YMg3AsP2 in P6_3mc by DFT-r2SCAN → net spin moment 0.00 Bohr magnetons per atom
monoclinic WO2 in P21/c by DFT-HSE06 → net spin moment 0.00 Bohr magnetons per atom
Sc2Te3 in R-3m by r2SCAN+rVV10 → net spin moment 0.00 Bohr magnetons per atom
RbFeO2 in Pna2_1 by DFT-r2SCAN → net spin moment 0.00 Bohr magnetons per atom
TlBiO4 in Pmc2_1 by DFT-r2SCAN → net spin moment 0.00 Bohr magnetons per atom
Ca3RuCu2 in Pmmm by DFT-r2SCAN → net spin moment 0.00 Bohr magnetons per atom
La2S5 in Immm by r2SCAN+rVV10 → net spin moment 0.00 Bohr magnetons per atom
BiMoS3 in P1 by r2SCAN+rVV10 → net spin moment 0.00 Bohr magnetons per atom
Cs4CuGaTe4 in Pban by r2SCAN+rVV10 → net spin moment 0.00 Bohr magnetons per atom
Ti2RuO6 in P4_2/mnm by r2SCAN+U → net spin moment 0.00 Bohr magnetons per atom
YV6W in Pmmn by DFT-r2SCAN (remark: the magnetic order is undecided) → net spin moment 0.00 Bohr magnetons per atom
AgNbS3 in P31 by DFT-r2SCAN → net spin moment 0.00 Bohr magnetons per atom
K2TiAs2 in Ibam by DFT-r2SCAN → net spin moment 0.00 Bohr magnetons per atom
Co2RhSi in Pnma by DFT-r2SCAN → net spin moment 0.00 Bohr magnetons per atom
MnFe2IrO6 in R-3 by r2SCAN+U → net spin moment 0.40 Bohr magnetons per atom
SrMnSO6 in P312 by r2SCAN+U (remark: the magnetic order is undecided) → net spin moment 0.33 Bohr magnetons per atom
K3TlAg4F16 in P422 by DFT-r2SCAN (remark: the magnetic order is undecided) → net spin moment 0.00 Bohr magnetons per atom
Co3Ni in Pmmn by DFT-r2SCAN → net spin moment 1.50 Bohr magnetons per atom
Fe2GeO5 in Pmc2_1 by DFT-HSE06 → net spin moment 0.00 Bohr magnetons per atom
CrSn2O6 in P2_12_12 by r2SCAN+U+rVV10 (remark: the magnetic order is undecided) → net spin moment 0.22 Bohr magnetons per atom
NiAs-type MgTe by r2SCAN+rVV10 → net spin moment 0.00 Bohr magnetons per atom
Cu2ZrRuO6 in C2/m by DFT-r2SCAN → net spin moment 0.10 Bohr magnetons per atom
NaGd4H3Br8 in Pm by DFT-r2SCAN → net spin moment 0.00 Bohr magnetons per atom
SrCoO2F in P2_1/m by r2SCAN+U → net spin moment 0.00 Bohr magnetons per atom
TaFeAl2 in P3m1 by DFT-r2SCAN → net spin moment 0.00 Bohr magnetons per atom
YAgO2 in P6_3/mmc by DFT-r2SCAN → net spin moment 0.00 Bohr magnetons per atom
CuIn2Si2N5 in Pnma by DFT-r2SCAN → net spin moment 0.00 Bohr magnetons per atom
Zr6MnRu3Zn2O2 in R-3m by DFT-r2SCAN → net spin moment 0.00 Bohr magnetons per atom
Zn3GaN3 in Pca2_1 by DFT-r2SCAN → net spin moment 0.00 Bohr magnetons per atom
Si3B4 in P1 by DFT-r2SCAN → net spin moment 0.00 Bohr magnetons per atom
Al3SiBC4 in R3m by DFT-r2SCAN → net spin moment 0.00 Bohr magnetons per atom
AlNb3O6 in P-62m by DFT-r2SCAN → net spin moment 0.00 Bohr magnetons per atom